Formula; Case; Method; Remark; Result
crystalline InP (F-43m) containing 6.25 Be_In impurities per hundred In sites (1.2×10²¹ cm⁻³); periodic array of neutral dopants, at the undoped r2SCAN+rVV10 lattice, no spin-orbit coupling; r2SCAN meta-GGA; not checked against measurements; distance of EF below the VB edge (undoped host, equal number of holes, jellium countercharge) 0.271 eV
crystalline GaAs (F-43m) containing 6.25 Cd_Ga impurities per hundred Ga sites (1.4×10²¹ cm⁻³); periodic array of neutral dopants, at the undoped r2SCAN lattice, no spin-orbit coupling; HSE06 on r2SCAN geometries; not checked against measurements; distance of EF below the VB edge (undoped host, equal number of holes, jellium countercharge) 0.358 eV
silicon (space group Fd-3m) substitutionally doped with thallium to 7.7×10²⁰ atoms/cm³ (1.56 atomic percent); periodic array of neutral dopants, at the undoped r2SCAN lattice, no spin-orbit coupling; HSE06 on r2SCAN geometries; not checked against measurements; distance of EF below the VB edge (undoped host, equal number of holes, jellium countercharge) 0.259 eV
silicon (space group Fd-3m) substitutionally doped with gallium to 9.2×10²⁰ atoms/cm³ (1.85 atomic percent); periodic array of neutral dopants, at the undoped r2SCAN lattice, no spin-orbit coupling; r2SCAN meta-GGA; not checked against measurements; "VBM position above EF 0.289 eV; energy difference between the conduction band edge and the Fermi level (Ec − EF) 0.964 eV"
2H-MoSe2 (P63/mmc) with Ta on 3.12% of the Mo sites (5.0×10²⁰ cm⁻³); bulk layered crystal, periodic array of neutral dopants, at the undoped r2SCAN+rVV10 lattice, no spin-orbit coupling; r2SCAN on r2SCAN+rVV10 geometries; "not checked against measurements; the sampled k-points may miss some valleys"; distance of EF below the VB edge (undoped host, equal number of holes, jellium countercharge) 0.239 eV
B-doped Si3Ge (P-4m2, 2.08% of Ge sites substituted, 2.5×10²⁰ cm⁻³); ordered alloy, periodic array of neutral dopants, at the undoped r2SCAN lattice, no spin-orbit coupling; LAK on r2SCAN geometries; not checked against measurements; distance of EF below the VB edge (undoped host, equal number of holes, jellium countercharge) 0.143 eV
bulk InAs (F-43m) in which 3.7% of the arsenic sites are occupied by germanium (impurity density 6.6×10²⁰ cm⁻³); periodic array of neutral dopants, at the undoped r2SCAN+rVV10 lattice, no spin-orbit coupling; TASK on r2SCAN geometries; not checked against measurements; "energy of the VBM above the Fermi level for the undoped host at the same hole concentration, assuming rigid bands 0.210 eV; rigid-band DOS at EF of the host at the same p-type carrier concentration 4.9e+21 per eV per cm³"
hexagonal SiC (4H, P6₃mc) with 1.0×10²¹ Ga atoms/cm³ occupying 2.08% of the Si positions; periodic array of neutral dopants, site beside 4 C (hexagonal), at the undoped r2SCAN lattice, site symmetry 3m, no spin-orbit coupling; HSE06 on r2SCAN geometries; "not checked against measurements; another form is close in energy, and other methods may prefer it"; "energy of the VBM above the Fermi level for the undoped host at the same hole concentration, assuming rigid bands 0.169 eV; rigid-band DOS at EF of the host at the same p-type carrier concentration 9e+21 per eV per cm³"
bulk InP (F-43m) in which 3.12% of the phosphorus sites are occupied by carbon (impurity density 6.1×10²⁰ cm⁻³); periodic array of neutral dopants, at the undoped r2SCAN+rVV10 lattice, no spin-orbit coupling; LAK on r2SCAN geometries; not checked against measurements; "VBM position above EF 0.159 eV; energy difference between the conduction band edge and the Fermi level (Ec − EF) 1.632 eV"
Ge (Fd-3m) with Ga on 3.12% of the Ge sites (1.4×10²¹ cm⁻³); periodic array of neutral dopants, at the undoped r2SCAN lattice, no spin-orbit coupling, conduction band edge taken at L; r2SCAN meta-GGA; not checked against measurements; "energy of the VBM above the Fermi level for the undoped host at the same hole concentration, assuming rigid bands 0.495 eV; rigid-band DOS at EF of the host at the same p-type carrier concentration 4.8e+21 per eV per cm³"
bulk SiGe (F-43m) in which 1.56% of the silicon sites are occupied by indium (impurity density 3.7×10²⁰ cm⁻³); ordered alloy, periodic array of neutral dopants, at the undoped r2SCAN lattice, no spin-orbit coupling; TASK on r2SCAN geometries; not checked against measurements; "energy of the VBM above the Fermi level for the undoped host at the same hole concentration, assuming rigid bands 0.213 eV; rigid-band DOS at EF of the host at the same p-type carrier concentration 2.7e+21 per eV per cm³"
bulk InP (F-43m) in which 3.7% of the indium sites are occupied by magnesium (impurity density 7.3×10²⁰ cm⁻³); periodic array of neutral dopants, at the undoped r2SCAN+rVV10 lattice, no spin-orbit coupling; HSE06 on r2SCAN geometries; not checked against measurements; "energy of the VBM above the Fermi level for the undoped host at the same hole concentration, assuming rigid bands 0.204 eV; rigid-band DOS at EF of the host at the same p-type carrier concentration 5.5e+21 per eV per cm³"
silicon (space group Fd-3m) substitutionally doped with aluminum to 9.2×10²⁰ atoms/cm³ (1.85 atomic percent); periodic array of neutral dopants, at the undoped r2SCAN lattice, no spin-orbit coupling; r2SCAN meta-GGA; not checked against measurements; distance of EF below the VB edge (undoped host, equal number of holes, jellium countercharge) 0.286 eV
InP (F-43m) with Cd on 3.7% of the In sites (7.3×10²⁰ cm⁻³); periodic array of neutral dopants, at the undoped r2SCAN+rVV10 lattice, no spin-orbit coupling; TASK on r2SCAN geometries; not checked against measurements; "VBM position above EF 0.200 eV; energy difference between the conduction band edge and the Fermi level (Ec − EF) 1.970 eV"
In-doped Si3Ge (P-4m2, 2.08% of Ge sites substituted, 2.5×10²⁰ cm⁻³); ordered alloy, periodic array of neutral dopants, at the undoped r2SCAN lattice, no spin-orbit coupling; TASK on r2SCAN geometries; not checked against measurements; "VBM position above EF 0.187 eV; energy difference between the conduction band edge and the Fermi level (Ec − EF) 0.859 eV"
F-43m 3C-SiC with Al impurities filling 3.12% of the Si sites (N_Al = 1.5×10²¹ cm⁻³); periodic array of neutral dopants, at the undoped r2SCAN lattice, no spin-orbit coupling; TASK on r2SCAN geometries; not checked against measurements; "energy of the VBM above the Fermi level for the undoped host at the same hole concentration, assuming rigid bands 0.166 eV; rigid-band DOS at EF of the host at the same p-type carrier concentration 1.3e+22 per eV per cm³"